GeSb2Se2Te2 (Cm), 2D slab, 2L | r2SCAN+rVV10 (remark: doubtful) | WF 6.06 eV
BaCr2As2 (I4/mmm), (101)-oriented surface, 3.8 Å thin film | DFT (r2SCAN) (remark: not the ground state; doubtful) | WF 3.93 eV